Calculated properties

Formula  Space group  Case  Theory  Remark  ¹⁷O A-tensor eigenvalue of smallest magnitude [MHz]  Intermediate-magnitude principal value of the ¹⁷O hyperfine tensor [MHz]  ¹⁷O principal hyperfine coupling constant (largest in magnitude) [MHz]  Core contribution to the ¹⁷O Fermi contact term [MHz]
monoclinic HfO2  P21/c  C on O's site next to Zr on Hf's site, charge -1, spin 1/2, on the O site with 4 Hf at a mean 2.20 Å, about C1 symmetry, nucleus: O with 3 Hf at 2.04 to 2.15 Å, 2.92 Å from the atom with the most spin  DFT-HSE06  this charge is never the stable one  -3.75  -3.86  -15.1  2.92